{"compound": "bismuth plutonium oxide (BiPuO4)", "space_group": "I4_1/amd, no. 141", "method": "r2SCAN", "Pu–O nearest-neighbor distance [Å]": 2.29, "Bi–O nearest-neighbor distance [Å]": 2.40}
{"compound": "strontium tin vanadium oxide (Sr2SnVO6)", "space_group": "P2_1/c, no. 14", "method": "HSE06", "largest unsigned sphere-projected magnetic moment among vanadium sites [Bohr magnetons]": 0.79}